Simulation summary

Zn4AsPN6 in No. 8
functional: HSE06
remark: doubtful: it includes the strain energy of another functional's geometry
ΔE_mix vs. Cmc21 Zn2PN3 and Cmc21 Zn2AsN3: 3.999 meV per atom